Calculated properties

compound, case, theory, remark, mean energy of the lowest majority-spin Ce f level in the conduction band (above the valence band edge) [eV], bottom of the lowest majority-spin Ce f level in the conduction band (above the valence band edge) [eV], top of the lowest majority-spin Ce f level in the conduction band (above the valence band edge) [eV], filling of the lowest majority-spin Ce f level in the conduction band [%], share on Ce of the lowest majority-spin Ce f level in the conduction band [%]
R3m InGaZnO₄ with Ce substituted for 6.25% of the Ga atoms (7.7×10²⁰ cm⁻³), "host crystal with unmixed Ga and Zn layers at its undoped r2SCAN lattice constants, regularly spaced neutral dopants, without spin-orbit effects", TASK on r²SCAN geometries, not checked against measurements; its carriers are neither clearly free nor bound, 3.10, 3.04, 3.13, 91, 84